DFT results

## ScCoO₃ perovskite, at a pressure of 3 GPa
PBEsol results
ρ_calc: 5.615 g/cm³
mean nearest-neighbour distance: 1.928 Å
d_min(Co–any atom): 1.890 Å

## monoclinic CsRbGeBr₃I₃ (No. 5)
PBEsol results
ρ_calc: 4.597 g/cm³
mean nearest-neighbour distance: 2.866 Å
unit-cell parameter a: 10.78 Å
b lattice parameter: 11.09 Å
cell parameter along the c axis: 7.691 Å
lattice angle β of the conventional cell: 134.2 deg

## InAgO (P4/mmm)
PBEsol results
ρ_calc: 7.788 g/cm³
mean nearest-neighbour distance: 2.271 Å
unit-cell parameter a: 3.397 Å
cell parameter along the c axis: 4.411 Å
mean bond length between the Ag site and its 4 nearest neighbours: 2.402 Å

## anatase (TiO₂)
PBEsol results
ρ_calc: 3.896 g/cm³
mean nearest-neighbour distance: 1.930 Å
unit-cell parameter a: 3.773 Å
cell parameter along the c axis: 9.564 Å
mean bond length between the Ti site and its 6 nearest neighbours: 1.948 Å
observed: density 3.87 g/cm³ (anatase, specific gravity), a = 3.784, c = 9.515 Å (anatase)

## monoclinic ordered Ga₀.₇₅Al₀.₂₅As (No. 8), ordering with Cm symmetry, 46% of pairs unlike
PBEsol results
ρ_calc: 4.835 g/cm³
mean nearest-neighbour distance: 2.458 Å
unit-cell parameter a: 13.21 Å
b lattice parameter: 8.021 Å
cell parameter along the c axis: 9.586 Å
lattice angle β of the conventional cell: 133.6 deg

## Os2Al3C (Pmn21), at 8 GPa
PBE results
ρ_calc: 9.462 g/cm³
mean nearest-neighbour distance: 2.225 Å
mean bond length between the Al site and its 3 nearest neighbours: 2.345 Å

## hexagonal Ga₂CGe (No. 194)
PBE results
ρ_calc: 6.328 g/cm³
mean nearest-neighbour distance: 2.333 Å
unit-cell parameter a: 3.210 Å
cell parameter along the c axis: 13.18 Å
mean bond length between the Ga site and its 3 nearest neighbours: 2.152 Å

## cubic LiSb₂ (No. 205)
PBE results
ρ_calc: 5.715 g/cm³
mean nearest-neighbour distance: 2.739 Å
unit-cell parameter a: 6.627 Å
mean bond length between the Li site and its 6 nearest neighbours: 2.739 Å

## hcp Ni (P63/mmc)
PBEsol results
ρ_calc: 9.367 g/cm³
mean nearest-neighbour distance: 2.447 Å
unit-cell parameter a: 2.447 Å
cell parameter along the c axis: 4.014 Å
mean bond length between the Ni site and its 12 nearest neighbours: 2.451 Å
observed: a = 2.495, c = 4.088 Å (α, hcp, 298 K); Ni (α): density 8.9 g/cm³ (293 K)

## hexagonal RuNbS₄ (No. 187)
rVV10 results
ρ_calc: 4.669 g/cm³
mean nearest-neighbour distance: 2.454 Å
unit-cell parameter a: 3.358 Å
cell parameter along the c axis: 11.73 Å
mean bond length between the Ru site and its 6 nearest neighbours: 2.408 Å

## cubic Rb₂AuGaH₆ (No. 225)
PBEsol results
ρ_calc: 5.787 g/cm³
mean nearest-neighbour distance: 2.105 Å
unit-cell parameter a: 7.986 Å
first-shell ⟨d⟩ at the H site: 1.901 Å

## cubic Cs₂RbInF₆ (No. 225)
PBE results
ρ_calc: 4.280 g/cm³
mean nearest-neighbour distance: 2.434 Å
unit-cell parameter a: 9.656 Å
mean bond length between the Rb site and its 6 nearest neighbours: 2.718 Å

## rhombohedral Pb₃Si₃N₈ (No. 146)
PBEsol results
ρ_calc: 7.575 g/cm³
mean nearest-neighbour distance: 1.836 Å
unit-cell parameter a: 9.811 Å
cell parameter along the c axis: 6.452 Å
mean bond length between the Pb site and its 4 nearest neighbours: 2.115 Å

## Ti4TaN5 (Immm)
PBEsol results
ρ_calc: 7.677 g/cm³
mean nearest-neighbour distance: 2.107 Å
unit-cell parameter a: 3.002 Å
b lattice parameter: 4.247 Å
cell parameter along the c axis: 15.01 Å
mean bond length between the Ta site and its 6 nearest neighbours: 2.144 Å

## rhombohedral CoAl₅ (No. 167)
PBEsol results
ρ_calc: 3.737 g/cm³
mean nearest-neighbour distance: 2.678 Å
unit-cell parameter a: 4.672 Å
cell parameter along the c axis: 27.33 Å
mean bond length between the Co site and its 12 nearest neighbours: 2.722 Å

## monoclinic GeHf₂N₄ (No. 11)
PBE results
ρ_calc: 7.645 g/cm³
mean nearest-neighbour distance: 1.965 Å
unit-cell parameter a: 8.025 Å
b lattice parameter: 3.396 Å
cell parameter along the c axis: 8.702 Å
lattice angle β of the conventional cell: 117.2 deg